DFT results

When periclase (MgO) is calculated with r²SCANh, the E_form is -2.99 eV per atom. Measurements on it find a formation enthalpy of -143.84 kcal/mol (fcc, 298 K). We ran r2SCAN on BBeFe (Cmcm) and found that its E_form is -0.21 eV per atom. When Hf3Te2 (P-3m1) is calculated with optB86b-vdW, the total magnetic moment per atom is 0.00 μ_B/atom. We ran r2SCAN on TlIn11(PF6)12 (P-3m1) and found that its crystal density is 3.70 g cm⁻³, its energy relative to the most stable decomposition products is 31 meV/atom and its atomization energy per atom is 4.01 eV per atom. We ran r2SCAN on Ba2O5Ti2 (P4/mmm) and found that its crystal density is 5.78 g cm⁻³, its energy relative to the most stable decomposition products is 49 meV/atom, its atomization energy per atom is 6.21 eV per atom and its total density of states (TDOS) at E_F is 0.19 per eV per atom. We ran r2SCAN on BaCu4S4 (P-3m1) and found that its mean atomic volume is 18.2 Å^3/atom. When the (100) surface plane of Ag2BeS4Si (I-4) is calculated with r2SCAN, the E_surf is 0.61 J/m^2. We ran r2SCAN on the neutral silicon vacancy in O4PbSiSr (P212121) and found that its total magnetic moment change ΔM upon vacancy formation is 0.00 Bohr magnetons. We ran r2SCAN on GaN3Y4 (P63/mmc) and found that its elongation of the crystal's equilibrium form is 1.15, its flatness of the equilibrium crystal shape is 1, its relative area of the most exposed facet family in the Wulff construction is 36 %, its average surface energy of the equilibrium crystal shape is 1.53 J/m^2, its formation energy E_f of 5 nm NPs is -1.373 eV per atom and its equilibrium morphology sphericity is 0.96. When B2GeNiO6 (R-3) is calculated with r²SCAN+U, the E_form is -2.17 eV per atom. When CeScSi-type GdGeTi is calculated with r2SCAN, the crystal density is 7.15 g cm⁻³, the energy relative to the most stable decomposition products is -71 meV/atom, the atomization energy per atom is 4.99 eV per atom and the total density of states (TDOS) at E_F is 0.32 per eV per atom. We ran HSE06 on AgAlIn2Sb2Te2 (P-4m2) and found that its calculated minimum vertical gap between the valence and conduction bands is 0.83 eV and its calculated band gap with SOC is 0.62 eV. We ran r2SCAN on Ba2MoO4 (I4/mmm) (no spin) and found that its mean atomic volume is 15.5 Å^3/atom. We ran derived from HSE06, and from the study of self-trapping (r²SCAN, with the carrier's self-interaction removed), with any spin-orbit correction on defect chalcopyrite Al2HgS4 and found that its calculated bandgap with any SOC correction, minus the depth of the hole polaron level is 1.82 eV. We ran G0W0 with spin-orbit coupling on layered perovskite Nb2O7Sr2 (Cmc21) and found that its calculated energy band gap is 4.58 eV. When it is measured, the band gap is 3.9 eV (layered perovskite). We ran r2SCAN on Zr2CoCuGe2 (P3m1) (remark: −2.59 eV and −2.41 eV on other faces) and found that its r2SCAN-calculated fluorine adsorption energy ΔE_F is -2.905 eV. When CuIn2AsS2 (I-4m2) is calculated with QSGW with the vertex, the E_g (QSGW with vertex corrections) is 0.75 eV and the minimum vertical gap E_g,dir at the vertex-corrected QSGW level is 0.75 eV. When Bi4SnTe7 (P-3m1) is calculated with HSE06, the calculated minimum vertical gap between the valence and conduction bands is 0.81 eV. We ran r²SCAN+rVV10 on I6Na2Zr (R-3) and found that its mean atomic volume is 37.6 Å^3/atom. We ran r2SCAN on the (001) surface plane of Ag3AuLa (P21/m) and found that its E_surf is 0.95 J/m^2. We ran r²SCAN+U+rVV10 on the (01-1) surface of Li3Ni5O10 (P1) and found that its E_surf is 0.83 J/m^2. When Co5Fe (P-3m1) is calculated with r2SCAN, the mean atomic volume is 11.1 Å^3/atom. We ran r2SCAN on GeLa12Ni6 (Im-3) and found that its E_form is -0.29 eV per atom. We ran r²SCAN+rVV10 on PbGe7 (P-43m) and found that its shear modulus is 43 GPa and its E-modulus is 105 GPa.